First-principles data

* monoclinic Na2Mn(SO4)2·2H2O (P2_1/c): r2SCAN+U nearest neighbours (H–O) 0.98 Å, nearest neighbours (S–O) 1.46 Å, nearest neighbours (Mn–O) 2.14 Å, nearest neighbours (Na–O) 2.34 Å
* orthorhombic AlHfMn (Imma): r2SCAN nearest neighbours (Mn–Mn) 2.58 Å, nearest neighbours (Mn–Al) 2.61 Å, nearest neighbours (Hf–Mn) 3.02 Å
* BaMg4Zn (Pmma): r2SCAN nearest neighbours (Mg–Zn) 2.68 Å, nearest neighbours (Ba–Zn) 3.35 Å
* alpha′H-dicalcium silicate (Pnma): r2SCAN nearest neighbours (Si–O) 1.62 Å, nearest neighbours (Ca–O) 2.26 Å
* monoclinic AcAgS2 (P2_1/c): r2SCAN nearest neighbours (Ag–S) 2.46 Å, nearest neighbours (Ac–S) 3.01 Å
* tetragonal Al3Ca2Pt4Si (P-4m2): r2SCAN nearest neighbours (Pt–Al) 2.48 Å, nearest neighbours (Pt–Si) 2.48 Å, nearest neighbours (Ca–Pt) 3.19 Å
* cubic AgBr6CeCs2 (Fm-3m): r2SCAN+U nearest neighbours (Ag–Br) 2.84 Å, nearest neighbours (Ce–Br) 2.89 Å, nearest neighbours (Cs–Br) 4.05 Å
* LaZr3 (P4/mmm): r2SCAN nearest neighbours (Zr–Zr) 3.18 Å, nearest neighbours (La–La) 3.24 Å
* tetragonal Co2SiZn (P4/mmm): r2SCAN nearest neighbours (Co–Si) 2.33 Å, nearest neighbours (Co–Zn) 2.52 Å
* tetragonal Ba2O6PrU (I4/m): r2SCAN+U nearest neighbours (U–O) 2.15 Å, nearest neighbours (Pr–O) 2.36 Å, nearest neighbours (Ba–O) 2.78 Å
* orthorhombic Ge6PdYb2 (Cmce): r2SCAN nearest neighbours (Ge–Ge) 2.45 Å, nearest neighbours (Pd–Ge) 2.46 Å, nearest neighbours (Yb–Ge) 3.00 Å
* monoclinic CeNa3S6Sn2 (C2/m): r2SCAN nearest neighbours (Ce–S) 2.76 Å, nearest neighbours (Sn–S) 2.78 Å, nearest neighbours (Na–S) 2.91 Å
* rhombohedral AgCl6LiMn2 (R3): r2SCAN+U nearest neighbours (Mn–Cl) 2.52 Å, nearest neighbours (Li–Cl) 2.54 Å, nearest neighbours (Ag–Cl) 2.60 Å
* triclinic C12H14O2 (P-1): r2SCAN+rVV10 nearest neighbours (C–H) 1.08 Å, nearest neighbours (C–O) 1.23 Å, nearest neighbours (C–C) 1.35 Å
* ScCrRu4Ga2 (P4/mmm): r2SCAN nearest neighbours (Cr–Ru) 2.57 Å, nearest neighbours (Ru–Ga) 2.57 Å, nearest neighbours (Sc–Ru) 2.69 Å
* orthorhombic In3MgY2 (Fmmm): r2SCAN nearest neighbours (Mg–In) 2.80 Å, nearest neighbours (Y–In) 3.34 Å
* tetragonal AgCl6K4 (P4/mnc): r2SCAN+rVV10 nearest neighbours (Ag–Cl) 2.41 Å, nearest neighbours (K–Cl) 3.11 Å
* cubic PS3Sc4 (Pm-3m): r2SCAN nearest neighbours (Sc–P) 2.62 Å, nearest neighbours (Sc–S) 2.62 Å
* monoclinic AgNiO8Tc2 (C2/m): r2SCAN+U nearest neighbours (Tc–O) 1.72 Å, nearest neighbours (Ni–O) 2.00 Å, nearest neighbours (Ag–O) 2.29 Å
* AgCu3F7 (C2/m): r2SCAN+U nearest neighbours (Cu–F) 1.91 Å, nearest neighbours (Ag–F) 2.41 Å
* NaCuCoF5 (P-1): r2SCAN+U nearest neighbours (Cu–F) 1.89 Å, nearest neighbours (Co–F) 1.96 Å, nearest neighbours (Na–F) 2.18 Å
* trigonal AuGa3Sc2 (P3m1): r2SCAN nearest neighbours (Au–Ga) 2.56 Å, nearest neighbours (Ga–Ga) 2.59 Å, nearest neighbours (Sc–Au) 2.81 Å, nearest neighbours (Sc–Ga) 2.85 Å
* K3AuS13 (P2/c): r2SCAN+rVV10 nearest neighbours (S–S) 2.04 Å, nearest neighbours (Au–S) 2.37 Å, nearest neighbours (K–S) 3.11 Å
* monoclinic BaCl4La (C2/c): r2SCAN+rVV10 nearest neighbours (La–Cl) 2.98 Å, nearest neighbours (Ba–Cl) 3.14 Å
* orthorhombic Rh6WZn5 (Cmmm): r2SCAN nearest neighbours (Rh–Zn) 2.57 Å, nearest neighbours (W–Rh) 2.57 Å
* La2Pd6Ge3 (P-62m): r2SCAN nearest neighbours (Pd–Ge) 2.50 Å, nearest neighbours (La–Pd) 3.05 Å
* tetragonal HoP2Ru2 (I4/mmm): r2SCAN nearest neighbours (Ru–P) 2.34 Å, nearest neighbours (Ho–P) 3.08 Å
* C15H10N2OS (P-1): r2SCAN+rVV10 nearest neighbours (C–H) 1.08 Å, nearest neighbours (C–N) 1.16 Å, nearest neighbours (C–O) 1.35 Å, nearest neighbours (C–C) 1.38 Å, nearest neighbours (C–S) 1.72 Å
* orthorhombic K4Se2SnTe2 (Pnma): r2SCAN+rVV10 nearest neighbours (Sn–Se) 2.51 Å, nearest neighbours (Sn–Te) 2.77 Å, nearest neighbours (K–Se) 3.25 Å
* triclinic C8H12BiCu2I5N4 (P-1): r2SCAN+rVV10 nearest neighbours (C–H) 1.09 Å, nearest neighbours (C–N) 1.15 Å, nearest neighbours (Cu–N) 1.93 Å, nearest neighbours (Cu–I) 2.59 Å, nearest neighbours (Bi–I) 2.96 Å
* K2YPaSe4 (P2/m): r2SCAN+rVV10 nearest neighbours (Y–Se) 2.89 Å, nearest neighbours (Pa–Se) 2.93 Å, nearest neighbours (K–Se) 3.24 Å
* cubic barium fluoride (Fm-3m): r2SCAN nearest neighbours (Ba–F) 2.68 Å